r2SCAN run on K5Rb3Th2Se8 (P1) finished: ΔEf = -1.61 eV atom⁻¹
PBEsol run on YAgCuIn (F-43m) finished: ΔEf = -0.36 eV atom⁻¹
PBEsol run on AgLaCs2I6 (P-3m1) finished: ΔEf = -1.47 eV atom⁻¹
PET-OMat-S+D3(BJ) (machine-learned potential) run on NiMg2Br6 (C2/m) finished: ΔEf = -1.39 eV atom⁻¹
HSE06 run on Th2PAsO (P2/m) (remark: doubtful: it includes the strain energy of another functional's geometry) finished: ΔEf = -2.02 eV atom⁻¹
HSE06 run on Al2CoTeO8 (Cmmm) (remark: doubtful: it includes the strain energy of another functional's geometry) finished: ΔEf = -1.85 eV atom⁻¹
TM run on Ca3Ga2O6 (I4/mmm) (remark: doubtful: it includes the strain energy of another functional's geometry) finished: ΔEf = -2.54 eV atom⁻¹
HSE06 run on IrBaO3 (C2/c) (remark: doubtful: it includes the strain energy of another functional's geometry) finished: ΔEf = -1.56 eV atom⁻¹
PBEsol run on TiMn2Se4 (Cm) finished: ΔEf = -0.71 eV atom⁻¹
HSE06 run on Cu6PdPt5 (P2/m) (remark: doubtful: it includes the strain energy of another functional's geometry) finished: ΔEf = -0.18 eV atom⁻¹
MACE-MPA-0 (machine-learned potential) run on Ni2PtZr2 (P4/mbm) finished: ΔEf = -0.71 eV atom⁻¹
PET-OMAD-S (machine-learned potential) run on YBa2S3 (P-3m1) finished: ΔEf = -2.07 eV atom⁻¹
r2SCAN run on Cr3Zn2O8 (C2/m) finished: ΔEf = -1.96 eV atom⁻¹
vdW-DF-cx run on RuNbGe (P-6m2) (remark: doubtful: it includes the strain energy of another functional's geometry) finished: ΔEf = -0.39 eV atom⁻¹
TPSS run on ordered MgS0.5Se0.5 (Pmmn) (remark: doubtful: it includes the strain energy of another functional's geometry) finished: ΔEf = -1.46 eV atom⁻¹
SevenNet-l3i5 (machine-learned potential) run on Sr2PbO4-type SnCd2O4 finished: ΔEf = -1.32 eV atom⁻¹
LDA run on Rh4Zn3Sb (I4/mmm) (remark: doubtful: it includes the strain energy of another functional's geometry) finished: ΔEf = -0.44 eV atom⁻¹
PBEsol run on SnY2Te4 (C2/m) finished: ΔEf = -1.05 eV atom⁻¹
optB88-vdW run on TaCuRb2Se4 (Fddd) (remark: doubtful: it includes the strain energy of another functional's geometry) finished: ΔEf = -1.03 eV atom⁻¹
rev-vdW-DF2 run on In4PdIrBa2 (Amm2) (remark: doubtful: it includes the strain energy of another functional's geometry) finished: ΔEf = -0.45 eV atom⁻¹
WC run on Mg3CdS3Se (Amm2) (remark: doubtful: it includes the strain energy of another functional's geometry) finished: ΔEf = -1.19 eV atom⁻¹
rVV10 run on SnPbSSe (Pm), nanosheet, 1 layer finished: ΔEf = -0.48 eV atom⁻¹
HSE06 run on Ni3PdTiZr2P4 (Pm) (remark: doubtful: it includes the strain energy of another functional's geometry) finished: ΔEf = -1.08 eV atom⁻¹
LDA run on GaFeSc4 (C2/c) (remark: doubtful: it includes the strain energy of another functional's geometry) finished: ΔEf = -0.31 eV atom⁻¹
TM run on PdTi4S8 (I-4m2) (remark: doubtful: it includes the strain energy of another functional's geometry) finished: ΔEf = -1.26 eV atom⁻¹
PBEsol run on OsHfAs (P-62m) finished: ΔEf = -0.60 eV atom⁻¹
LDA run on Al4PtRhCo (C2/m) (remark: doubtful: it includes the strain energy of another functional's geometry) finished: ΔEf = -0.81 eV atom⁻¹
HSE06 run on Sn4Si9C (Cm) finished: ΔEf = 0.27 eV atom⁻¹
PET-OMat-S (machine-learned potential) run on Ni3La4Sb8 (P-4m2) finished: ΔEf = -0.79 eV atom⁻¹
PBEsol run on Co4CaSrB4 (F222) finished: ΔEf = -0.33 eV atom⁻¹
MACE-MPA-0 (machine-learned potential) run on Ni5Cu3Au (Imm2) finished: ΔEf = 0.05 eV atom⁻¹
PBEsol run on Sn3Mn2O8 (C2/m) finished: ΔEf = -1.53 eV atom⁻¹